First-principles data

monoclinic indium digermanate by DFT-HSE06 -> minimum distance from Ge to its nearest neighbors 1.724 angstrom, d_max from Ge to its first coordination shell 1.754 angstrom
Cd4 Ge1 O8 Sn1 (space group No. 12) by DFT-HSE06 -> minimum distance from Ge to its nearest neighbors 1.857 angstrom, d_max from Ge to its first coordination shell 2.003 angstrom
Al1 Ge1 O3 (space group No. 162), at 10 GPa by DFT-r2SCAN (remark: doubtful: two programs disagree under PBEsol) -> minimum distance from Ge to its nearest neighbors 1.766 angstrom, d_max from Ge to its first coordination shell 1.766 angstrom
ordered Sr₀.₂₅Ca₀.₇₅Ge (space group No. 8) by DFT-r2SCAN -> minimum distance from Ge to its nearest neighbors 2.582 angstrom, d_max from Ge to its first coordination shell 2.613 angstrom
ordered Sn₀.₅Ge₀.₅ (space group No. 12) by DFT-r2SCAN -> minimum distance from Ge to its nearest neighbors 2.470 angstrom, d_max from Ge to its first coordination shell 2.661 angstrom
Ge3 Se3 Sn1 Te1 (space group No. 6) by r²SCAN+rVV10 -> minimum distance from Ge to its nearest neighbors 2.542 angstrom, d_max from Ge to its first coordination shell 2.765 angstrom
Ca1 Ge1 O5 Zr1 (space group No. 15) by DFT-r2SCAN -> minimum distance from Ge to its nearest neighbors 1.753 angstrom, d_max from Ge to its first coordination shell 1.758 angstrom
Ge2 S3 Se1 Sn2 (space group No. 8) by DFT-PBEsol -> minimum distance from Ge to its nearest neighbors 2.487 angstrom